DFT results

Compound, Space group, System, Method, Remark, Substitution energy E_sub [eV]
CuSc2Si3, Fmmm, "platinum-on-copper substitution, site fraction 1/6", r2SCAN, -, -1.5
Sc3AuIn2, P4/mmm, "Ga substituting for In, 1 in 8", WC, doubtful: it includes the strain energy of another functional's geometry, -0.2
Pb3CdS2Te2, Pm, "Ga substituting for Cd, 1 in 4", PET-OMAD-S (machine-learned potential), -, 0.4
In4Ga3P7, R3m, "Si substituting for P (site 7 of 7), 1 in 21", HSE06, -, 2.1